First-principles data

O vacancy near the interface of SiO2 on Si0.5Ge0.5(001) strained to Si, a-SiO2 side, 2.1 Å from interface 2, site with 2 Si nearest neighbors | HSE06 hybrid DFT (remark: one site in one model; one charge is only metastable; the defect moves or rebonds away from this site; this method missed its lab check) | trap energy E_T − E_V for the +2/+1 transition, with respect to the Si0.5Ge0.5 valence band -0.70 eV | energy from the +2/+1 defect transition level up to the Si0.5Ge0.5 CBM 1.44 eV | (+2/+1) charge transition level above the VBM of amorphous SiO2 3.85 eV | conduction band minimum of amorphous SiO2 minus the (+2/+1) charge transition level 3.63 eV | trap energy E_T − E_V for the +2/0 transition, with respect to the Si0.5Ge0.5 valence band -1.14 eV | energy from the +2/0 defect transition level up to the Si0.5Ge0.5 CBM 1.88 eV
a Si vacancy near the interface of pseudomorphic Si0.5Ge0.5 on Si(001), 2.0 Å into the Si from interface 1, at a site bonded to 4 Si | HSE06 hybrid DFT (remark: one site in one model; a nearby site is lower; a lower state of another sort isn't counted; this method missed its lab check) | trap energy E_T − E_V for the 0/-2 transition, with respect to the Si0.5Ge0.5 valence band 0.21 eV | energy from the 0/-2 defect transition level up to the Si0.5Ge0.5 CBM 0.53 eV | defect level (0/-2) above E_V of silicon 0.72 eV | depth of the (0/-2) transition level below the Si conduction band edge 0.41 eV